Computed values

When the calcium–oxygen complex (Ca_{Al}–O_{N}) in wurtzite aluminum nitride (charge +1, spin 1/2, about C1 symmetry, nucleus: N with 4 Al at 1.85 to 1.91 Å, 2.81 Å from the atom with the most spin) is calculated with PBEsol on HSE06 geometries, the isotropic part of the nitrogen-14 hyperfine tensor is 1.62 MHz, the axial part b of the ¹⁴N hyperfine interaction (A∥ = a_iso + 2b) is 3.42 MHz, the ¹⁴N quadrupole coupling constant e²qQ/h is -0.11 MHz and the Voronoi spin population of the atom is 0.064 electrons.